Compound & Space group & Functional & Calculated direct gap E_g^dir [eV] & Calculated E_g (with SOC) [eV] \\
\hline
K3Mo4O13F·3H2O & P-1, #2 & DFT-HSE06 & 4.75 & 4.75 \\